Computed values

With PBEsol ΔSCF on r2SCAN+rVV10 geometries, we obtain for a surface O atom (bonded to Si, and to Si of the adsorbate; 0.1 Å above the adsorbate-free surface's top heavy atom) beside the adsorbed product of the step O-H* + SiHCl3 → O-SiHCl2* + HCl on hydroxylated α-cristobalite SiO2(101) (single silanols, 4.9 OH/nm²) (adsorbed at a surface density of 0.61 × 10¹⁴ per cm²) (remark: its lab check passed, but had no case like this; the product may have lower forms) an O 1s binding energy (referenced to the vacuum level of the adsorbate-free surface, calibrated to one measured line) of 538.62 eV and an O 1s chemical shift referenced to the substrate's own O 1s line of 0.67 eV.